We ran HSE06 on the (100) surface of NbRh5 [Cmmm] (7.7 Å film) (remark: doubtful: it includes the strain energy of another functional's geometry) and found that its surface energy is 2.87 J m⁻².
When a (10-10)-oriented PtAu surface [P6₃/mmc] (film 9.7 angstroms in thickness) is calculated with PET-OMAD-S (machine-learned potential), the surface energy is 1.15 J m⁻².
We ran LDA on the (100) surface of In4AlSb5 [I-4m2] (4.6 Å film) (remark: doubtful: it includes the strain energy of another functional's geometry) and found that its surface energy is 0.47 J m⁻².
When a (001)-oriented Sc₃Au₂Ga₄ surface [C2/m] (film 7.3 angstroms in thickness) is calculated with HSE12s (remark: doubtful: it includes the strain energy of another functional's geometry), the surface energy is 1.17 J m⁻².